Simulation summary

At the DFT (PBEsol) level, L12 Pd₃Pt shows a density of 14.60 g/cm³, a mean distance to the nearest neighbour of 2.745 Å, a mean distance from Pt to its 12 nearest neighbours of 2.745 Å and a mean distance from Pd to its 12 nearest neighbours of 2.745 Å.